| Compound | Space group | Case | Method | Remark | Result |
|---|---|---|---|---|---|
| Ba2LuRuO6 | Fm-3m | started as Fm-3m | rSCAN | - | net spin moment 0.3 μB/atom |
| Al2Fe6O | Fm-3m | - | r2SCAN | - | DOS within ~0.2 eV of E_F 0.851 states/eV per atom; spin polarisation near the Fermi level -49.09 %; maximum spin magnetic moment on a single atom 2.771 Bohr magnetons |
| Ge2Sn3ZnO6 | P4mm | at p = 0.5 GPa | r2SCAN+rVV10 | - | change in cell volume -1.521 % |
| Hf4MnFe3 | P4/mmm | - | optPBE-vdW | - | DOS within ~0.2 eV of E_F 0.542 states/eV per atom; spin polarisation near the Fermi level -24.63 %; maximum spin magnetic moment on a single atom 0.306 Bohr magnetons |
| Eu2PBr | R-3m | +2% uniaxial strain along [11-20] | r2SCAN | - | net spin moment 3.5 μB/atom |
| Ni4PtRh5 | P3m1 | uniaxially strained by -3.6% along [0001] | HSE12 | doubtful: the cells may be in different spin or electronic states, so their differences needn't come from the stated change | DOS within ~0.2 eV of E_F 0.338 states/eV per atom; spin polarisation near the Fermi level 8.90 %; maximum spin magnetic moment on a single atom 1.278 Bohr magnetons |
| TaReTe4 | Pmmn | - | r2SCAN+rVV10 | - | volume 26 A^3/atom |
| CdCuAgSiTe4 | I-4 | +0.8% isotropic strain within the (001) plane | HSE06 | - | volume 30 A^3/atom |
| AlGaS2 | Cm | - | r2SCAN0 | - | computed min. direct gap 3.817 eV |
| Ga4AlNP4 | P1 | -0.8% isotropic strain within the (001) plane | PBEsol | - | hole effective mass m_h* harmonically averaged over directions 0.316 m_e; energy relative to the unstrained structure 1.374 meV per atom; average in-plane stress (σ_xx + σ_yy)/2 (tensile > 0) -1.506 GPa |
| Sn2Co2Au | Pmma | - | r2SCAN | - | DOS within ~0.2 eV of E_F 0.486 states/eV per atom; spin polarisation near the Fermi level -14.85 %; maximum spin magnetic moment on a single atom 1.101 Bohr magnetons |
| Hf5C4O | R-3m | - | HSE06 | - | DOS within ~0.2 eV of E_F 0.231 states/eV per atom |
| SnZrPb2O6 | Pm | - | LDA | - | electron effective mass m* 0.47 m_e |
| Ag3RhTiHf | P4mm | - | PBEsol | - | volume 17 A^3/atom |
| AlGa4Fe | I4/mcm | uniaxially strained by +2% along [110] | MACE-MPA-0 (machine-learned potential) | - | energy relative to the unstrained structure 2.102 meV per atom; tension-positive uniaxial stress 2.159 GPa |
| ordered In0.6Al0.4Sb | R3m | - | r2SCAN | - | volume 33 A^3/atom |